Calculated properties

Formula  Space group  Functional  Remark  Formation energy per atom [eV atom⁻¹]  observed
hexagonal Zn₂C  #194  mBEEF  doubtful: it includes the strain energy of another functional's geometry  0.99  -
orthorhombic In₄GaPAs₄  #44  PET-OMat-S (machine-learned potential)  -  -0.24  -
trigonal SrAu₂Te₂  #164  optPBE-vdW  -  -0.69  -
orthorhombic ZrTa₅  #65  SevenNet-0 (machine-learned potential)  -  0.08  -
tetragonal BaZn₂InSn  #119  r2SCAN meta-GGA  -  -0.43  -
tetragonal Al₅P₄Sb  #119  PET-OMat-S (machine-learned potential)  -  -0.49  -
Mg2Cd4SeTe5  P3m1  SCAN  doubtful: it includes the strain energy of another functional's geometry  -0.69  -
tetragonal AgRuAu₂  #119  DFT-LDA  -  0.43  -
cubic Ba₃Y  #225  AM05  -  0.21  -
rhombohedral Ni₃C  #167  DFT-LDA  doubtful: it includes the strain energy of another functional's geometry  0.01  Ni3C (hexagonal, R-3c): formation enthalpy = 36 kJ/mol (298 K)
tetragonal Pt₄Rh₆LiAu  #139  r2SCAN meta-GGA  -  -0.03  -
orthorhombic AuSi  #62  TPSS  doubtful: it includes the strain energy of another functional's geometry  0.18  -
triclinic Hg₄AsP₇  #1  GGA-PBEsol  -  0.01  -
tetragonal Nb₂MoZn  #123  rSCAN  doubtful: it includes the strain energy of another functional's geometry  -0.08  -
ZrTi3Ag4In4  P-43m  HSE06 hybrid DFT  -  0.10  -
monoclinic N₂Te₃O₂  #15  r2SCAN+D3(BJ)  -  0.20  -